First-principles data

## wurtzite AlN in P63mc, Hg on Al's site, charge +1, spin 1, about Cs symmetry, nucleus: Al with 4 N at 1.88 to 1.90 Å, 1.9 Å from the atom with the most spin
PBEsol on HSE06 geometries results
²⁷Al CQ: 3.89 MHz
atomic spin population (Voronoi partitioning): 0.002 electrons

## theta-Al2O3, F–F complex (F_O–F_O), charge -1, spin 1/2, on the O site with 3 Al at a mean 1.83 Å and the O site with 3 Al at a mean 1.79 Å, about C1 symmetry, nucleus: Al with 2 O at 1.83 to 1.87 Å, 1 F at 1.98 Å and 1 Al at 2.46 Å, with the most spin
PBEsol on HSE06 geometries results
remark: the sign means little, as η is near 1
²⁷Al CQ: 18.0 MHz